First-principles data

PBEsol predicts that Si: the Si(001) surface with 1 B, 2 P and 1 H added, structure 85eec0 has a total energy change from the initial state of -0.85 eV.